[B2GP-PLYP-D3(BJ)//ωB97X-D3(BJ)] gaseous WFCl3, name: trichlorofluorotungsten (remark: not checked against measurements): ionisation energy (vertical) = 8.33 eV, IP_ad = 8.08 eV, adiabatic EA = 2.17 eV, anion VDE = 3.31 eV